Task: estimate the hybrid DFT (HSE06) result for an As vacancy near the interface of pseudomorphic In0.5Al0.5As on In0.5Ga0.5As(001) (5.1 Å into the In0.5Al0.5As from interface 1, at a site bonded to 2 Al + 2 In) (remark: one site in one model; this method missed its lab check).
Answer: A_iso(27Al) of the atom with the highest spin population, q = 0 462.9 MHz